Calculated properties

amorphous InGaZnO₄ with a low mass density of 4.75 g cm⁻³, Ga atom (neighbours O at 1.82, 1.84 and 1.84 Å; H at 1.62 Å; nearest metal Zn at 2.71 Å; 1.62 Å from the defect) at an O vacancy holding one H (charge 0; as H on metal; the missing O was bonded to 1 In, 1 Ga and 1 Zn; nearest metals In at 1.8 Å, Zn at 2.0 Å, Ga at 2.3 Å, In at 3.7 Å and Zn at 4.1 Å) by HSE06 on r2SCAN geometries (remark: not checked against measurements; a learned potential made the glass; this method's Ga and In couplings were 30 to 70% too small in two measured radicals; the isotropic part lacks core polarization; this form is never the stable one in HSE06) → isotropic average Tr(A)/3 of the ⁶⁹Ga hyperfine tensor 597 MHz, principal hyperfine parameter A_ii(⁶⁹Ga), smallest by absolute value 562 MHz, intermediate-magnitude ⁶⁹Ga A-tensor principal component 563 MHz, largest-magnitude principal value of the ⁶⁹Ga hyperfine tensor 665 MHz
amorphous Ga2O3, Ga atom (neighbours O at 1.91, 1.91, 1.93, 1.94 and 2.21 Å; nearest metal Ga at 2.96 Å; 3.76 Å from the defect) at an O vacancy (charge +1; the missing O was bonded to 3 Ga; nearest metals Ga at 1.6 Å, Ga at 1.9 Å, Ga at 2.3 Å, Ga at 3.0 Å and Ga at 3.7 Å) by LAK on r2SCAN geometries (remark: not checked against measurements; a learned potential made the glass; the isotropic part lacks core polarization; this form is never the stable one in HSE06) → isotropic average Tr(A)/3 of the ⁶⁹Ga hyperfine tensor 61.6 MHz, principal hyperfine parameter A_ii(⁶⁹Ga), smallest by absolute value 58.6 MHz, intermediate-magnitude ⁶⁹Ga A-tensor principal component 58.8 MHz, largest-magnitude principal value of the ⁶⁹Ga hyperfine tensor 67.4 MHz
amorphous Ga-Zn-O with Ga:Zn = 5:1, Ga atom (neighbours O at 1.81, 1.82, 1.87 and 1.89 Å; nearest metal Ga at 3.02 Å; 5.18 Å from the defect) at an O vacancy holding one H (charge 0; as H on metal; the missing O was bonded to 3 Ga; nearest metals Ga at 1.8 Å, Ga at 1.9 Å, Ga at 2.8 Å, Ga at 2.9 Å and Zn at 3.4 Å) by r²SCAN (remark: not checked against measurements; a learned potential made the glass; the structure isn't a minimum in HSE06; this method's Ga and In couplings were 30 to 70% too small in two measured radicals; the isotropic part lacks core polarization; this form is never the stable one in HSE06) → isotropic average Tr(A)/3 of the ⁶⁹Ga hyperfine tensor 45.4 MHz, principal hyperfine parameter A_ii(⁶⁹Ga), smallest by absolute value 42.4 MHz, intermediate-magnitude ⁶⁹Ga A-tensor principal component 43.0 MHz, largest-magnitude principal value of the ⁶⁹Ga hyperfine tensor 50.7 MHz
amorphous indium gallium zinc oxide with an atomic ratio of In:Ga:Zn = 1:3:2, Ga atom (neighbours O at 1.87, 1.88 and 1.89 Å; nearest metal Zn at 2.90 Å; 1.75 Å from the defect) with the most spin in its sphere at an O vacancy (charge +1; the missing O was bonded to 2 Ga and 2 Zn; nearest metals Zn at 1.6 Å, Ga at 1.8 Å, Ga at 2.3 Å, Zn at 2.4 Å and Ga at 3.4 Å) by LAK on r2SCAN geometries (remark: not checked against measurements; a learned potential made the glass; the isotropic part lacks core polarization; this form is never the stable one in HSE06) → isotropic average Tr(A)/3 of the ⁶⁹Ga hyperfine tensor 2331 MHz, principal hyperfine parameter A_ii(⁶⁹Ga), smallest by absolute value 2260 MHz, intermediate-magnitude ⁶⁹Ga A-tensor principal component 2264 MHz, largest-magnitude principal value of the ⁶⁹Ga hyperfine tensor 2471 MHz
amorphous indium gallium zinc oxide with an atomic ratio of In:Ga:Zn = 1:1:2, Ga atom (neighbours O at 1.79, 1.82 and 1.84 Å; nearest metal Ga at 2.90 Å; 2.04 Å from the defect) at an O vacancy (charge +1; the missing O was bonded to 2 Ga and 1 Zn; nearest metals Ga at 1.6 Å, Ga at 2.0 Å, Zn at 2.3 Å, Zn at 3.5 Å and Ga at 3.6 Å) by LAK on r2SCAN geometries (remark: not checked against measurements; a learned potential made the glass; the isotropic part lacks core polarization; this form is never the stable one in HSE06) → isotropic average Tr(A)/3 of the ⁶⁹Ga hyperfine tensor 139 MHz, principal hyperfine parameter A_ii(⁶⁹Ga), smallest by absolute value 111 MHz, intermediate-magnitude ⁶⁹Ga A-tensor principal component 112 MHz, largest-magnitude principal value of the ⁶⁹Ga hyperfine tensor 195 MHz
amorphous Ga-Zn oxide (Ga:Zn = 1:1), Ga atom (neighbours O at 1.79, 1.86, 1.89 and 1.90 Å; nearest metal Ga at 2.96 Å; 5.03 Å from the defect) at an O vacancy (charge +1; the missing O was bonded to 1 Ga and 2 Zn; nearest metals Zn at 1.6 Å, Zn at 2.0 Å, Ga at 2.8 Å, Ga at 3.2 Å and Ga at 3.4 Å) by LAK on r2SCAN geometries (remark: not checked against measurements; a learned potential made the glass; the isotropic part lacks core polarization; this form is never the stable one in HSE06) → isotropic average Tr(A)/3 of the ⁶⁹Ga hyperfine tensor 43.1 MHz, principal hyperfine parameter A_ii(⁶⁹Ga), smallest by absolute value 41.4 MHz, intermediate-magnitude ⁶⁹Ga A-tensor principal component 41.5 MHz, largest-magnitude principal value of the ⁶⁹Ga hyperfine tensor 46.4 MHz
amorphous In-Ga-O with In:Ga = 1:5, Ga atom (neighbours O at 1.80, 1.83, 1.89 and 1.93 Å; nearest metal Ga at 3.06 Å; 4.47 Å from the defect) at interstitial H (charge 0; as H on metal; nearest metals Ga at 2.2 Å, In at 2.8 Å, Ga at 2.8 Å, Ga at 3.0 Å and Ga at 3.1 Å) by HSE06 on r2SCAN geometries (remark: a learned potential made the glass; the structure isn't a minimum in HSE06; this method's Ga and In couplings were 30 to 70% too small in two measured radicals; the isotropic part lacks core polarization; this form is never the stable one in HSE06) → isotropic average Tr(A)/3 of the ⁶⁹Ga hyperfine tensor 13.9 MHz, principal hyperfine parameter A_ii(⁶⁹Ga), smallest by absolute value 11.7 MHz, intermediate-magnitude ⁶⁹Ga A-tensor principal component 11.9 MHz, largest-magnitude principal value of the ⁶⁹Ga hyperfine tensor 18.2 MHz
amorphous indium gallium zinc oxide with an atomic ratio of In:Ga:Zn = 1:2:1, Ga atom (neighbours O at 1.79, 1.80 and 1.86 Å; nearest metal Ga at 3.03 Å; 2.61 Å from the defect) at an O vacancy holding one H (charge 0; as H on metal; the missing O was bonded to 1 In and 2 Ga; nearest metals Ga at 1.9 Å, In at 2.1 Å, Ga at 2.6 Å, Zn at 2.7 Å and In at 3.3 Å) by HSE06 on r2SCAN geometries (remark: not checked against measurements; a learned potential made the glass; this method's Ga and In couplings were 30 to 70% too small in two measured radicals; the isotropic part lacks core polarization; this form is never the stable one in HSE06) → isotropic average Tr(A)/3 of the ⁶⁹Ga hyperfine tensor 571 MHz, principal hyperfine parameter A_ii(⁶⁹Ga), smallest by absolute value 528 MHz, intermediate-magnitude ⁶⁹Ga A-tensor principal component 529 MHz, largest-magnitude principal value of the ⁶⁹Ga hyperfine tensor 655 MHz